Calculated properties

According to HSE06, the W–La complex (W(Hf)–La(Hf)) in baddeleyite-type hafnium oxide (charge 0, spin 1/2, about C1 symmetry, nucleus: La with 7 O at 2.25 to 2.44 Å, part of the defect, 3.36 Å from the atom with the most spin) (remark: hardly checked against measurements for such a metal; the isotropic part lacks core polarization) has a principal ¹³⁹La hyperfine value (smallest in size) of 12.4 MHz, a principal ¹³⁹La hyperfine value (middle in size) of 13.0 MHz and a principal ¹³⁹La hyperfine value (largest in size) of 16.8 MHz.
According to HISS, a Ge vacancy near the SiO2/strained Si0.5Ge0.5(001) interface (in-plane lattice parameter of Si) (d = 9.0 Å into Si0.5Ge0.5, interface 2, 2 Ge + 2 Si neighbours bonded to the site, E_F at VBM of Si0.5Ge0.5, Ge reference) (remark: one site in one model; the defect moves or rebonds away from this site; not checked against measurements) has a formation energy (charge -3) of 6.45 eV.
At the r²SCAN level, K replacing Si (K(Si)) in zircon-type hafnium silicate shows a distance from the K atom to its nearest neighbour, O (charge 0) of 2.27 Å, a displacement of the K atom from the lattice site (charge 0) of 1.44 Å, a distance from the K atom to its nearest neighbour, O (charge -1) of 2.27 Å, a displacement of the K atom from the lattice site (charge -1) of 0.95 Å, a distance from the K atom to its nearest neighbour, O (charge -2) of 2.19 Å and a displacement of the K atom from the lattice site (charge -2) of 0.92 Å.
According to HSE06, an O vacancy near the interface of orthorhombic Hf0.5Zr0.5O2(100) on amorphous Al2O3 (4.6 Å into the orthorhombic Hf0.5Zr0.5O2 from interface 2, at a site bonded to 1 Hf + 2 Zr) (remark: one site in one model; this method missed its lab check) has a vertical level above valence band of orthorhombic Hf0.5Zr0.5O2 (charge +2 to +1) of 4.74 eV, a relaxation energy after the vertical transition (charge +2 to +1) of 1.14 eV, a vertical level above valence band of orthorhombic Hf0.5Zr0.5O2 (charge +1 to +2) of 2.42 eV, a relaxation energy after the vertical transition (charge +1 to +2) of 1.18 eV and a mass-weighted displacement ΔQ between the charge states (+2/+1) of 3.7 amu^½ Å.
According to optB86b-vdW on r2SCAN geometries, Pt migration by the vacancy mechanism in MoN in Pnma (on Mo's site, paired with a vacancy of Mo, axes b < c < a) (remark: the same calculation in r2SCAN missed its lab check; the perfect host can distort, which makes this less sure; a structure wasn't relaxed in its final electronic state) has an activation energy of diffusion at a fixed vacancy concentration of 2.28 eV.
According to RPBE//r2SCAN+rVV10, the reaction Si2H5* → SiH(SiH3)* + H* (decomposition of an adsorbed fragment; the group's H moves to a surface Ge atom that is two bonds from its site, and its Si atom bonds to a surface Ge atom that is two bonds from its site) at the two atoms of one dimer (Ge-Si2H5 and Ge-H) on Ge-terminated Si(001)-(2×1), clean apart from the reaction site, with Ge as the top atomic layer (2.36 nm² slab cell) (remark: not checked against measurements; the reference surface relaxed to a lower form) has a reaction energy (to the product, at the best site found) of -0.10 eV.
According to r2SCAN with HSE06 band edges, Pt replacing Al (Pt(Al)) in zinc-blende aluminum phosphide has a zero phonon line (hole capture at charge -1) of 1.31 eV, a relaxation energy (hole capture at charge -1) of 0.16 eV, a mean phonon energy (hole capture at charge -1) of 44 meV, a lower bound on the Huang Rhys factor (hole capture at charge -1) of 3.7, a classical barrier to nonradiative capture (hole capture at charge -1) of 2.01 eV and an emission width at 300 K (hole capture at charge -1) of 0.24 eV.
At the ωB97M(2) with measured sublimation enthalpies and rev-vdW-DF2's formation energy of the solid level, the reaction ScCp3(g) + 3/2 [AlI3]2(g) + 6 H2(g) → Al3Sc(s) + 3 CpH(g) + 9 HI(g) (remark: the same calculation in ωB97M-V missed its lab check) shows a reaction enthalpy at 298 K of 11.86 eV.
At the rev-vdW-DF2 level, solid Ti(C6H10NO2)2(OtBu)2 (C6H10NO2 has SMILES CC([O-])=CC(=O)N(C)C) (molecular solid, C2/c, 2 f.u. per primitive cell) (remark: this method missed its lab check on differences between like compounds; probably too high, as the crystal has no thermal expansion or disorder) shows a sublimation entropy at 298 K and 1 bar of 297 J/(mol K).
At the r²SCAN level, an O atom (bonded to 2 In and 2 Zn; 3.69 Å from the defect) at an O vacancy holding two H (charge 0; as one H on metal and a hydroxyl; the missing O was bonded to 2 In and 1 Ga; nearest metals Ga at 1.9 Å, In at 2.3 Å, In at 2.5 Å, Zn at 3.2 Å and Zn at 3.8 Å) in In-Ga-Zn oxide (amorphous, 5:1:6 metal atomic ratio) (remark: such values missed their lab check; a learned potential made the glass; it may ionize in a larger cell) shows a quadrupole coupling C_Q of ¹⁷O of -2.46 MHz and a field-gradient asymmetry η of 0.42.
According to optB88-vdW//rev-vdW-DF2, the reaction Al(N(CH3)2)(Me-amd)* → Al(N(CH3)2)* + Me-amd* on Al-terminated Ni2Al3(10-11) (Me-amd: N,N'-dimethylacetamidinate) (remark: this method puts whole depositions too far uphill) has a reaction energy (each species adsorbed separately) of -0.12 eV.
According to HISS, the C–S complex (C(i)–S(C)) in 4H-silicon carbide (C(h) site, total magnetization 0 μ_B (q = 0) and 1 μ_B (q = -1)) (remark: it has rearranged away from the named sites; such barriers missed their lab check, and real ones can be far lower) has a classical capture barrier from the configuration-coordinate curves (electron capture at charge 0) of 0.04 eV.
At the r2SCAN on HSE06 geometries level, Mg on Zr's site next to N on O's site in monoclinic ZrO2 in P21/c (charge +2, spin 1/2, on the O site with 3 Zr at a mean 2.09 Å, about C1 symmetry, nucleus: Mg with 4 O at 1.94 to 2.03 Å and 1 N at 2.03 Å, part of the defect, 2.03 Å from the atom with the most spin) shows a quadrupole coupling eQVzz/h of ²⁵Mg of 12.9 MHz and a net spin on the atom (in its Voronoi cell) of 0.022 electrons.
At the optB88-vdW on rev-vdW-DF2 geometries level, an ordered monolayer of the carboxylic acid C12H24O3 (R-COOH → RCOO* + ½ H2, R = 11-hydroxyundecyl) on bare (100) surface of TiN (4.48 molecules per square nanometre, with 2 in the computational cell) (remark: not checked against measurements) shows a reaction energy per molecule (from the uncoated surface and the gas, negative if favourable) of -3.81 eV.
At the r2SCAN + one-dimensional multiphonon theory with HSE06 coupling level, Au on Ge's site in rutile GeO2 in P42/mnm (net spin 1 μB at charge 0 and 2 μB at charge -1) (remark: other routes probably dominate; such values missed their lab check badly, and real capture can be far faster) shows a direct multiphonon capture cross-section at 300 K (electron capture at charge 0) of 1.9e-20 cm².
At the PBEsol level, Ge at the (21-31) twin boundary in hcp Ru (one solute atom per 0.93 nm²) (remark: the same calculation in r2SCAN missed its lab check) shows a segregation energy from a substitutional site in bulk Ru (negative if bound) (most stable site) of -1.08 eV.
At the r2SCAN+rVV10 level, (Sr, W)-codoped t-ZrO2 (P42/nmc) with dopants on 6.25% and 6.25% of cation sites, respectively (relaxed lattice parameters and positions (zero stress), one Zr28Sr2W2O64 SQS, no configurational averaging) shows an effective coordination number of O of 3.0 and a mean bond length of O of 2.118 Å.
According to r2SCAN+rVV10, Sr- and Mo-codoped o-ZrO2 (Pca2₁), Sr at 6.25% and Mo at 6.25% of the cation sublattice (relaxed lattice parameters and positions (zero stress), one Zr28Sr2Mo2O64 SQS, no configurational averaging) has a mean bond length of Sr of 2.399 Å.
At the DD-r2SCAN + one-dimensional multiphonon theory with HSE06 coupling level, N on O's site next to a vacancy of O in bixbyite In2O3 in Ia-3 (net spin 1 μB at charge +2 and 0 μB at charge +1, in a metastable form at charge +1) (remark: one charge is never the lowest (negative U); the host also self-traps holes; the repulsion is overstated; depends on where the coupling is taken; such values missed their lab check badly, and real capture can be far faster) shows a direct multiphonon capture cross-section at 300 K (hole capture at charge +1) of 3.1e-22 cm².
At the r2SCAN+rVV10//rev-vdW-DF2 level, the MoO2Cl2 adsorbate on a tetragonal MoSi2(112) slab with Si termination and a pre-existing Cl adlayer of 4.8 atoms nm⁻² (simulation cell of 1.24 nm² in the surface plane) (remark: the same calculation in rev-vdW-DF2 missed its lab check on clean surfaces; the surface itself rearranges; the layer rearranges into a higher form than its reference, and a lower one may exist) shows an adsorption energy (negative if bound) of -2.55 eV.
According to binary-encounter-Bethe (BEB) theory on G0W0 levels//ωB97X-D3(BJ), gaseous MgCl(NEt2) (name: chloro(diethylamido)magnesium) (remark: this method missed its lab check) has a peak total electron-impact ionization cross section of 20.6 Å².
According to r2SCAN molecular dynamics, the recoil ejection of H from the surface of Si(110) with an on-top H monolayer (one per top Si) plus an additional 0.8 HCl per nm² (H knocked outward at 0° to the surface normal, no atom higher, 1 H-Si bond to the substrate, 1.25 nm² supercell at 0 K) (remark: this method missed its lab check on differences between elements' cohesive energies; from the kinematics of one elastic head-on hit from behind, so not a sputtering threshold) has a minimum He ion energy to give the threshold recoil of 5.86 eV, a minimum Ne ion energy to give the threshold recoil of 20.8 eV, a minimum Ar ion energy to give the threshold recoil of 39.2 eV, a minimum Kr ion energy to give the threshold recoil of 80.2 eV, a minimum Xe ion energy to give the threshold recoil of 125 eV and a minimum electron energy to give the threshold recoil of 1.73 keV.
At the r2SCAN+rVV10 level, Al(111) surface alloy with 25 at.% Ga in the outermost layer (remark: the added element's arrangement is assumed) shows a work function of 4.16 eV.
According to r2SCAN on HSE06 geometries, Mg on Al's site next to Si on Al's site in alpha-Al2O3 in R-3c (charge -1, spin 1/2, about C1 symmetry, nucleus: O with 3 Al at 1.79 to 1.92 Å, 2.35 Å from the atom with the most spin) (remark: this charge is never the stable one; in a test radical the isotropic part was over 25% off the all-electron value) has an isotropic ¹⁷O hyperfine coupling a of -115 MHz and an axial ¹⁷O hyperfine coupling b (A∥ = a + 2b) of -13.3 MHz.